Calculated properties

compound  space group  theory  volume [Å³ per atom]
La2NiAs2  I4/mmm, no. 139  MACE-MPA-0 (machine-learned potential)  25.9
HfMoB2  Amm2, no. 38  HSE03  11.3